Formula, Case, Functional, Remark, ¹⁷O quadrupolar coupling constant C_Q [MHz]
low-density non-crystalline InGaZnO4 (mass density 5.53 g/cm³), "O atom (bonded to 2 In and 1 Zn at 1.84 to 2.14 Å), pristine structure from quench run 3", r2SCAN with semicore states, such values missed their lab check; a learned potential made the glass, 4.97